First-principles data

PBEsol ΔSCF on r2SCAN+rVV10 geometries predicts that a surface Hf atom (bonded to 6 O and H; 1.2 Å below the adsorbate-free surface's top heavy atom) beside intact adsorbed SiH4 on bare monoclinic-phase HfO$_{2}$ (001) substrate (surface coverage 0.95 nm⁻²) (remark: its lab check passed, but had no case like this; the surface is metastable, as it has a lower form; its calibration, in a metal, may not carry over; at best metastable, as a reacted form is lower; a bond of the surface opens; less sure for a transition metal in a compound) has a Hf 4f7/2 BE (vs. E$_{vac}$ of the adsorbate-free surface, one-point calibration to experiment) of 21.83 eV.